Simulation summary

With PET-OMat-S (machine-learned potential), we obtain for the (110) surface of MnS (manganese monosulfide) in Fm-3m, No. 225 (10.1 Å thick layer) a γ_surf of 0.75 J m⁻². With DFT (PBEsol), we obtain for the (100) surface of TiNbSi2 in Immm, No. 71 (3.6 Å thick layer) (remark: doubtful: it includes the strain energy of another functional's geometry) a γ_surf of 2.23 J m⁻². Calculations on the (11-20) surface of GaAlO3 in R-3, No. 148 (7.3 Å thick layer) with PET-MAD-S 1.6 (machine-learned potential) yield a γ_surf of 1.88 J m⁻². Calculations on the (010) surface of ordered CdSe0.25Te0.75 in Cm, No. 8 (9.2 Å thick layer) with MACE-MPA-0 (machine-learned potential) yield a γ_surf of 0.15 J m⁻². With MACE-MPA-0 (machine-learned potential), we obtain for the (11-20) surface of LiBiO3 (lithium bismuthate) in R-3c, No. 167 (10.9 Å thick layer) a γ_surf of 0.82 J m⁻². Calculations on the (001) surface of InTaS2Se2 in P2_1/c, No. 14 (6.3 Å thick layer) with r2SCAN meta-GGA (remark: doubtful: it includes the strain energy of another functional's geometry) yield a γ_surf of 0.22 J m⁻². With MEAM (force field), we obtain for the (100) surface of MnFeCo in I4mm, No. 107 (7.0 Å thick layer) a γ_surf of 2.12 J m⁻². With SevenNet-0 (machine-learned potential), we obtain for the (11-20) surface of InGaAsSb in R3m, No. 160 (4.4 Å thick layer) a γ_surf of 0.32 J m⁻². Calculations on the (11-20) surface of Li3Ga2 in R-3m, No. 166 (8.7 Å thick layer) with PET-OMAD-S (machine-learned potential) yield a γ_surf of 0.73 J m⁻². With vdW-DF, we obtain for the (0001) surface of beta-tritin tetranitride in P6_3/m, No. 176 (6.9 Å thick layer) (remark: doubtful: it includes the strain energy of another functional's geometry) a γ_surf of 1.40 J m⁻². Calculations on the (110) surface of L1₀-ordered AuAg (6.2 Å thick layer) with DFT (PBE) yield a γ_surf of 0.91 J m⁻². Calculations on the (11-20) surface of RuMo in R-3m, No. 166 (9.7 Å thick layer) with DFT (PBEsol) (remark: doubtful: it includes the strain energy of another functional's geometry) yield a γ_surf of 2.84 J m⁻². Calculations on the (11-20) surface of LaY3O6 in P3m1, No. 156 (7.4 Å thick layer) with r2SCAN meta-GGA yield a γ_surf of 1.33 J m⁻². With WC, we obtain for the (110) surface of CoNi2Cu in Pmm2, No. 25 (8.0 Å thick layer) (remark: doubtful: it includes the strain energy of another functional's geometry) a γ_surf of 2.41 J m⁻². With rigid-ion Morse (force field), we obtain for the (001) surface of ordered Sn0.5Ge0.5O2 in P2/c, No. 13 (10.1 Å thick layer) a γ_surf of 2.00 J m⁻². With r²SCAN+D3(BJ)-ATM, we obtain for the (11-20) surface of layered lithium niobite (4.3 Å thick layer) (remark: doubtful: it includes the strain energy of another functional's geometry) a γ_surf of 2.57 J m⁻².